Calculated properties

A surface Ti atom (bonded to 5 O, and to F of the adsorbate; 0.8 Å below the adsorbate-free surface's top heavy atom) beside intact adsorbed HF on bare (101) surface of anatase TiO₂ (coverage 0.86 per nm²) was studied in HSE06 ΔSCF on r2SCAN+rVV10 geometries (remark: its lab check passed, but had no case like this; its calibration, in a metal, may not carry over; less sure for a transition metal in a compound), where its BE(Ti 2p3/2) relative to E_vac of the surface prior to adsorption (single-line experimental calibration) equals 463.69 eV.